DFT results

clean W(110) surface, reaction phenol → C6H5O* + H* (by C-H scission), in-plane cell area 1.13 nm², pressure of the gas 10 Pa / transition-state theory on rev-vdW-DF2//r²SCAN+rVV10 (remark: this method missed its lab check on sticking probabilities; with estimated vibrations) / log10 of the rate constant of the reaction from the adsorbed state in s⁻¹ (250 °C) 5.9
MoF5 adsorbed on Mo(110) precovered with 10.7 H per nm², 1.12 nm² cell / RPBE//rev-vdW-DF2 (remark: the same calculation in rev-vdW-DF2 missed its lab check on clean surfaces; an adsorbed state may be short-lived; it may split as it lands) / change in adsorption energy from the clean surface (positive if weaker) 1.15 eV
amorphous-phase InGaZnO₄, O atom (bonded to 2 In and 2 Zn at 1.91 to 2.33 Å), melt-quench model no. 5, without defects / LAK on r²SCAN geometries (remark: such values missed their lab check; a learned potential made the glass) / quadrupole coupling C_Q of ¹⁷O -2.72 MHz
lutetium palladium silicide LuPd₂Si₂ [I4/mmm, #139] / PBEsol + Boltzmann transport (remark: the same calculation in r2SCAN missed its lab check) / electron mean free path at 295 K, as ρλ over the phonon-limited resistivity (along a) 6.11 nm / electron mean free path at 295 K, as ρλ over the phonon-limited resistivity (along c) 7.64 nm / current-weighted electron mean free path at 295 K (along a) 7.27 nm / current-weighted electron mean free path at 295 K (along c) 8.33 nm